Compound	Symmetry	Method	ε(0)
rhombohedral AlPSZn	R3m	HSEsol	8.9
Y3InO6	Ia-3	r²SCAN0	11.1
Pb3TiO5	Pmmn	DFT (r2SCAN)	22.8
hexagonal Cs3F8V	P6_3mc	r²SCAN+U	7.1